amorphous Hf2Si2O5N2 network, reaction Si-N + HBr → Si-Br + H-N of one molecule with one Si-N bond, one reaction site chosen for its low-lying saddle point, scissile bond 1.78 Å, target Si with a first shell of 2 O and 2 N, leaving N with 1 Si and 3 Hf at 98°, 112° and 136° to the scissile bond; r2SCAN+rVV10 (remark: not checked against measurements; a learned potential made the glass; other bonds change too; the search is unsure in glasses with a metal); pre-reaction complex (PRC) formation energy from the free gas molecule and the empty glass host: 0.42 eV